At the r2SCAN level, orthorhombic lanthanum yttrium oxide shows an effective mass of electrons of 3.10 m_e.
According to HSE06, RbCa₂NpBr₈ (P2/m) has a theoretical minimum vertical gap between the valence and conduction bands of 3.78 eV.
According to r2SCAN+U, NiPtSbO6 (P42nm) has an average Bader charge of Ni of 1.45 e, an average Bader charge of Pt of 1.87 e, an average Bader charge of Sb of 3.04 e and an average Bader charge of O of -1.06 e.
According to r2SCAN, the 121Sb Mössbauer effect in sodium antimony disulfide (C2/m) has a chemical isomer shift of antimony with respect to InSb of -6.03 mm/s, a Sb quadrupole coupling constant of 10.67 mm/s, a principal component of the electric field gradient at the antimony site of -24.3 ×10²¹ V/m² and an antimony electric field gradient (EFG) asymmetry parameter of 0.07.
According to r2SCAN, SrAg₂Au (R3m) has a plasma frequency of 5.01 eV, a Fermi velocity v_F (rms) of 8.72 ×10⁵ m/s, a ρ·λ of 18.0 ×10⁻¹⁶ Ω m², a lowest Drude plasma frequency of 3.65 eV, a largest principal value of ω_p of 5.57 eV and a ρ × λ (best axis) of 15.3 ×10⁻¹⁶ Ω m².
At the r2SCAN level, LaZn₂PN₄ (I4̄2m) shows an electron DOS effective mass of 0.34 m_e, a N_c at room temperature of 4.9e+18 per cm³, a spacing of the two lowest CBs of 1.47 eV, a hole mass of 0.89 m_e, a DOS effective mass m*_DOS (holes) of 1.4 m_e and a N_V (300 K) of 4.1e+19 per cm³.
According to r2SCAN shifted to the HSE06 gap, RbRhF₅ (Imma) has a theoretical absorption onset energy minus bandgap of 0.66 eV, an absorption threshold for vertical transitions at α = 10 μm⁻¹ of 3.38 eV, a direct contribution to the absorption coefficient at 589 nm of 0.00 per μm and a maximum theoretical PV efficiency for a 0.5-micrometer-thick absorber (direct absorption only) of 2.2 %.
At the r2SCAN level, Ti3Fe8Sn (R3m) shows a net magnetic moment μ of 1.3 Bohr magnetons per atom.
At the r2SCAN level, Mo₄Co₃ (P6/mmm) shows a formation enthalpy of 0.1 eV per atom.
At the r2SCAN level, Sr₃PdAu₃ (C2/m) shows a bandgap calculated with spin–orbit coupling (SOC) of 0.00 eV.
According to r2SCAN, cerussite (PbCO3) (Pnma) has an electron m* (∥ b) of 0.56 m_e, an electron effective mass m_e* along the c direction of 0.58 m_e and an electron effective mass along the a axis of 0.88 m_e.
According to r2SCAN, Nb₄AlSiC₂ (P6̄m2) has a theoretical bandgap of 0.0 eV.
According to r2SCAN+rVV10, Rb(NH3)2I (C2/c) has an atomic volume of 15 Å3/atom.
According to r2SCAN, Sc₃CuZn (Cmcm) has an average volume of scandium atoms by Bader partitioning of 14.4 Å3, an average volume of copper atoms by Bader partitioning of 25.3 Å3 and an average volume of zinc atoms by Bader partitioning of 25.8 Å3.
At the r2SCAN level, Ca(HSeO₃)₂·H₂O (P1̄) shows an electron DOS effective mass of 2.6 m_e, a N_c at room temperature of 1e+20 per cm³, a spacing of the two lowest CBs of 0.36 eV, a hole mass of 8.5 m_e, a DOS effective mass m*_DOS (holes) of 9.4 m_e and a N_V (300 K) of 7.2e+20 per cm³.
At the r2SCAN level, Y₂Pd₂Sn (P4/mbm) (remark: metallic, and in good metals electrons carry most of the heat) shows a ratio of bulk to shear moduli (K/G) of 2.89, a longitudinal sound velocity v_L of 4.25 km/s, a transverse speed of sound of 2.07 km/s, an average sound speed v_avg of 2.33 km/s, a characteristic Debye temperature Θ of 247 K and a lower limit of lattice thermal conductivity of 0.60 W/(m K).